{"compound": "layered perovskite Nb2Sr2O7", "space_group": "Cmc2_1", "system": "-3% biaxial strain in the (001) plane", "method": "DFT-PBEsol", "remark": "doubtful: the cell isn't fully relaxed", "harmonic average of the effective mass of holes over crystal directions [mₑ]": 2.346, "strain energy [meV/atom]": 14.95, "direction-averaged in-plane stress σ_ip (positive for tension) [GPa]": -5.338}
{"compound": "CO2", "space_group": "Pbcn", "system": "at 1.5 GPa", "method": "HSE06+D3", "remark": "doubtful: two programs disagree under rVV10", "harmonic average of the effective mass of holes over crystal directions [mₑ]": 2.710}